Computed values

formula	symmetry	system	functional	result
RuPrBa2O6	#139	-	HSE12s	magnetic moment per atom 0.30 μB/atom
PdSn3	Pmmn	-1% biaxial strain in the (001) plane	r2SCAN	E_strain 1.469 meV per atom; avg. in-plane stress (+ = tension) -0.860 GPa